{"compound": "SrCaCo4As4", "space_group": "I422", "method": "PET-OMat-S (machine-learned potential)", "remark": "doubtful: it relaxed to a cell whose proportions differ from the given one's by over 8%", "formation energy from the elements [eV atom⁻¹]": -0.31}
{"compound": "Ti2AlC MAX phase", "space_group": "P63/mmc", "method": "r²SCAN", "formation energy from the elements [eV atom⁻¹]": -0.83}
{"compound": "monoclinic Hf4Se2TeS5", "space_group": "Cm", "method": "r2SCAN+rVV10", "formation energy from the elements [eV atom⁻¹]": -1.67}
{"compound": "monoclinic Co3Rh2PtNi2", "space_group": "Cm", "method": "r²SCAN", "formation energy from the elements [eV atom⁻¹]": -0.02}
{"compound": "hexagonal Zr3Ir2PdAl3", "space_group": "P-62m", "method": "HSE", "remark": "doubtful: it includes the strain energy of another functional's geometry", "formation energy from the elements [eV atom⁻¹]": -1.05}
{"compound": "RbPtO6I", "space_group": "P312", "method": "MACE-MPA-0 (machine-learned potential)", "formation energy from the elements [eV atom⁻¹]": -0.89}
{"compound": "tetragonal Sc5Al3", "space_group": "P4/mmm", "method": "TM", "remark": "doubtful: it includes the strain energy of another functional's geometry", "formation energy from the elements [eV atom⁻¹]": -0.34}
{"compound": "hexagonal Ti2SnN", "space_group": "P63/mmc", "method": "N12", "formation energy from the elements [eV atom⁻¹]": -1.14}
{"compound": "monoclinic Gd4PdO7", "space_group": "C2/m", "method": "r²SCAN", "remark": "doubtful: it includes the strain energy of another functional's geometry", "formation energy from the elements [eV atom⁻¹]": -3.21}
{"compound": "rhombohedral In2Ga5P6Sb", "space_group": "R3m", "method": "HSE", "formation energy from the elements [eV atom⁻¹]": -0.37}
{"compound": "Ti3Fe2Pd", "space_group": "P4/mmm", "method": "TPSS", "remark": "doubtful: it includes the strain energy of another functional's geometry", "formation energy from the elements [eV atom⁻¹]": -0.45}
{"compound": "trigonal Sn3SSe2Te3", "space_group": "P3m1", "method": "r2SCAN+rVV10", "formation energy from the elements [eV atom⁻¹]": -0.26}
{"compound": "orthorhombic SnC", "space_group": "Imm2", "method": "rev-vdW-DF2", "formation energy from the elements [eV atom⁻¹]": 1.41}
{"compound": "MoPtSe2Te2", "space_group": "Cm", "method": "rev-vdW-DF2", "formation energy from the elements [eV atom⁻¹]": -0.25}
{"compound": "tetragonal Co2Ag2Ru", "space_group": "I4mm", "method": "HSE", "remark": "doubtful: it includes the strain energy of another functional's geometry", "formation energy from the elements [eV atom⁻¹]": 0.19}
{"compound": "orthorhombic AlB5N3Sb3", "space_group": "Amm2", "method": "OFR2", "remark": "doubtful: it includes the strain energy of another functional's geometry", "formation energy from the elements [eV atom⁻¹]": 0.22}
{"compound": "orthorhombic MnPdCo3Ni3", "space_group": "Amm2", "method": "r²SCAN", "remark": "doubtful: it includes the strain energy of another functional's geometry", "formation energy from the elements [eV atom⁻¹]": -0.02}
{"compound": "Pt2GeSn", "space_group": "Fdd2", "method": "HSE", "formation energy from the elements [eV atom⁻¹]": -0.61}
{"compound": "Mn13Sn3", "space_group": "Pm-3m", "method": "GGA-PBEsol", "remark": "doubtful", "formation energy from the elements [eV atom⁻¹]": 0.14}
{"compound": "trigonal CdZn2O3", "space_group": "P3m1", "method": "HSE", "formation energy from the elements [eV atom⁻¹]": -1.33}
{"compound": "hexagonal LiS", "space_group": "P63/mmc", "method": "GGA-PBEsol", "formation energy from the elements [eV atom⁻¹]": -0.97}
{"compound": "cubic ZnCu4In", "space_group": "F-43m", "method": "vdW-DF-cx", "remark": "doubtful: it includes the strain energy of another functional's geometry", "formation energy from the elements [eV atom⁻¹]": -0.02}
{"compound": "trigonal RbAgSiBr6", "space_group": "P312", "method": "r²SCAN", "formation energy from the elements [eV atom⁻¹]": -1.02}
{"compound": "AgAl3", "space_group": "P63/mmc", "method": "HSE", "formation energy from the elements [eV atom⁻¹]": 0.21}